{"compound": "Ga3CuAs2Te2", "space_group": "P-4m2", "method": "r2SCAN with spin-orbit coupling", "energy gap at the r²SCAN level with spin–orbit interaction [eV]": 0.22}